Simulation summary

| Crystal | Symmetry | Method | Remark | Energy of mixing from Ti3Sn and Zr3Sn in the Pm-3m structure [meV/atom] |
|---|---|---|---|---|
| ordered Zr0.5Ti2.5Sn | I4/mmm | WC | doubtful: it includes the strain energy of another functional's geometry | 17.43 |